Computed values

Within one-shot HSE06 on r²SCAN+rVV10 orbitals and geometries, a free-standing (001) film of 6 cation layers cut from α-PbO2-type (Pbcn) GeO2 (indexed on a 4.3 × 5.3 × 4.8 Å cell, 2×1 cell, with 5 H2O taken up on each face per 46 Å² cell) (remark: this method missed its lab check; some molecules are loosely bound and turn easily; sensitive to the arrangement of H; the k-mesh can miss a band edge) is found to have an ionisation energy I from bulk E$_{v}$ (mean of top and bottom faces) of 8.17 eV.